crystal	space group	system	functional	remark	overall energy of reaction per atom etched [eV]
CuCl2(001)	-	reaction Cu* + 2 Cl* + THF(g) → Cu vacancy + CuCl2(THF)(g) at a top Cu atom (originally bonded to 4 Cl), 1.67 nm² cell	HSE06-D3(BJ)//r²SCAN+rVV10	not checked against measurements; a lower magnetic state may exist; its electronic state is in doubt	2.67
bulk ZrF4	C2/c	etch reaction ZrF4(s) + Hdmae(g) → ZrF3(dmae)(g) + HF(g) (dmae = 2-dimethylaminoethoxide)	rev-vdW-DF2//r²SCAN+rVV10	only r2SCAN+rVV10 has a lab check's verdict	1.69
fluorinated α-Al₂O₃(0001) with 10.2 F/nm²	-	reaction Al* + 3 F* + 3 HCl(g) → Al vacancy + AlCl3(g) + 3 HF(g) at a top Al atom (originally bonded to 3 F and 3 O), in a rebuilt form of the surface, 1.37 nm² cell	RPBE//r²SCAN+rVV10	r2SCAN+rVV10 missed its lab check on which materials etch; the starting site has a lower form; the surface has many rebuilt forms, and lower ones may exist	3.46
amorphous HfF4	-	reaction Hf* + 4 F* + 4 SiBr4(g) → Hf vacancy + HfBr4(g) + 4 SiFBr3(g) at a top Hf atom (originally bonded to 6 F), 1.39 nm² cell	r²SCAN+rVV10	this method missed its lab check on which materials etch; one site of one small amorphous model	1.56
defective α-AlF₃(01-12) surface with one AlF₃ added as an ad-unit	-	reaction Al* + 3 F* + HCOOH(g) → AlF2(HCOO)(g) + HF(g) at the added Al atom (originally bonded to 5 F), 1.92 nm² cell	rev-vdW-DF2//r²SCAN+rVV10	r2SCAN+rVV10 missed its lab check on which materials etch	2.59
solid HfO₂	P21/c	etch reaction HfO2(s) + 4 iPrOH(g) → Hf(OiPr)4(g) + 2 H2O(g)	r²SCAN+rVV10	-	1.79
solid ZnF₂	P42/mnm	etch reaction ZnF2(s) + 2 pyridine(g) → ZnF2(py)2(g) (py = pyridine)	HSE06-D3(BJ)//r²SCAN+rVV10	only r2SCAN+rVV10 has a lab check's verdict	0.54
bulk LaCl3	P63/m	etch reaction LaCl3(s) + 3 Hacac(g) → La(acac)3(g) + 3 HCl(g)	RPBE//r²SCAN+rVV10	only r2SCAN+rVV10 has a lab check's verdict	1.15
SnF4(001)	-	reaction Sn* + 4 F* + 3 Sn(acac)2(g) → Sn vacancy + SnF(acac)3(g) + 3 SnF(acac)(g) at a top Sn atom (originally bonded to 6 F), 1.65 nm² cell	RPBE//r²SCAN+rVV10	r2SCAN+rVV10 missed its lab check on which materials etch	0.63
solid MgF₂	P42/mnm	etch reaction MgF2(s) + 2 PMe3(g) → MgF2(PMe3)2(g)	r²SCAN+rVV10	-	2.38
fivefold site of ScF₃(100)	-	reaction Sc* + 3 F* + Zn(C2H5)2(g) → Sc vacancy + ScF2(C2H5)(g) + ZnF(C2H5)(g) at a top Sc atom (originally bonded to 5 F), 1.62 nm² cell	r²SCAN+rVV10	this method missed its lab check on which materials etch; the vacancy's form may be peculiar to r2SCAN+rVV10	6.66
solid MnCl₂	R-3m	etch reaction MnCl2(s) + 2 NH3(g) → MnCl2(NH3)2(g)	RPBE//r²SCAN+rVV10	only r2SCAN+rVV10 has a lab check's verdict	-0.54
ZrF₄ (β polymorph), (100) surface	-	reaction Zr* + 4 F* + 2 SiBr4(g) → Zr vacancy + ZrF2Br2(g) + 2 SiFBr3(g) at a top Zr atom (originally bonded to 6 F), 1.54 nm² cell	ωB97M-V//r²SCAN+rVV10	r2SCAN+rVV10 missed its lab check on which materials etch	2.85
fluorinated (111) facet of bixbyite In₂O₃ carrying 3.4 F per square nanometre	-	reaction In* + 3 F* + PMe3(g) → In vacancy + InF3(PMe3)(g) at a top In atom (originally bonded to 3 O and 3 F), 1.78 nm² cell	rev-vdW-DF2//r²SCAN+rVV10	not checked against measurements	3.97
Co(0001) with an adatom	-	reaction Co* + 4 CO(g) → Co(CO)4(g) at the added Co atom (originally bonded to 3 Co), 1.31 nm² cell	r²SCAN+rVV10	not checked against measurements	-3.14
m-HfO₂(-111) fluorinated to 18.3 F per nm²	-	reaction Hf* + 4 F* + 2 Si(CH3)3(OCH3)(g) → Hf vacancy + HfF2(OCH3)2(g) + 2 SiF(CH3)3(g) at a top Hf atom (originally bonded to already come out onto the surface, 6.3 Å from its site, and has 6 F), in a rebuilt form of the surface, 1.31 nm² cell	HSE06-D3(BJ)//r²SCAN+rVV10	r2SCAN+rVV10 missed its lab check on which materials etch; the surface has many rebuilt forms, and lower ones may exist; the surface is metastable, as it has a lower form	2.34
LiF(100) slab	-	reaction Li* + F* + PMe3(g) → Li vacancy + LiF(PMe3)(g) at a top Li atom (originally bonded to 5 F), 1.18 nm² cell	RPBE//r²SCAN+rVV10	not checked against measurements	2.57
Mo(110) with an adatom	-	reaction Mo* + HCOOH(g) → Mo(HCOO)(g) + 0.5 H2(g) at the added Mo atom (originally bonded to 4 Mo), 1.75 nm² cell	rev-vdW-DF2//r²SCAN+rVV10	not checked against measurements	4.73
YF₃(010) slab	-	reaction Y* + 3 F* + HCOOH(g) → Y vacancy + YF2(HCOO)(g) + HF(g) at a top Y atom (originally bonded to 8 F), 1.66 nm² cell	ωB97M-V//r²SCAN+rVV10	r2SCAN+rVV10 missed its lab check on which materials etch	6.25
amorphous AlOF	-	reaction Al* + 3 F* + 2 SiBr4(g) → Al vacancy + AlFBr2(g) + 2 SiFBr3(g) at a top Al atom (originally bonded to 4 F and 2 O), in a rebuilt form of the surface, 1.39 nm² cell	rev-vdW-DF2//r²SCAN+rVV10	r2SCAN+rVV10 missed its lab check on which materials etch; one site of one small amorphous model	4.20
CoCl2(10-14)	-	reaction Co* + 2 Cl* + 2 CO(g) → Co vacancy + CoCl2(CO)2(g) at a top Co atom (originally bonded to 5 Cl), 1.49 nm² cell	HSE06-D3(BJ)//r²SCAN+rVV10	not checked against measurements; another spin state is close in energy	1.84
fivefold site of GaF₃(01-12)	-	reaction Ga* + 3 F* + HNMe2(g) → Ga vacancy + GaF2(NMe2)(g) + HF(g) at a top Ga atom (originally bonded to 5 F), 2.01 nm² cell	r²SCAN+rVV10	this method missed its lab check on which materials etch	4.99
fluorinated (111) facet of bixbyite Y₂O₃ carrying 3.1 F per square nanometre	-	reaction Y* + 3 F* + SiCl4(g) → Y vacancy + YF2Cl(g) + SiFCl3(g) at a top Y atom (originally bonded to 3 O and 3 F), 1.94 nm² cell	ωB97M-V//r²SCAN+rVV10	r2SCAN+rVV10 missed its lab check on which materials etch	8.48
bulk SrF2	Fm-3m	etch reaction SrF2(s) + pyridine(g) → SrF2(py)(g) (py = pyridine)	rev-vdW-DF2//r²SCAN+rVV10	only r2SCAN+rVV10 has a lab check's verdict	3.29